With LDA, we obtain for a bilayer of HfSSe (S-Hf-Se from the bottom) on HfSSe (Se-Hf-S from the bottom) midway between AcB CaB and AcB AbC stacking (site letters run upward through the stack, cations lowercase and anions uppercase) (remark: not checked against measurements) an energy relative to AcB CaB stacking of 10.39 meV per unit cell and a distance from the top atomic plane of the lower layer to the bottom atomic plane of the upper layer of 2.984 angstrom.
With LDA, we obtain for a bilayer of BiTeCl (Te-Bi-Cl from the bottom) on BiTeCl (Cl-Bi-Te from the bottom) midway between AcB CaB and AcB AbC stacking (site letters run upward through the stack, cations lowercase and anions uppercase) (remark: not checked against measurements) an energy relative to AcB CaB stacking of 29.79 meV per unit cell and a distance from the top atomic plane of the lower layer to the bottom atomic plane of the upper layer of 3.155 angstrom.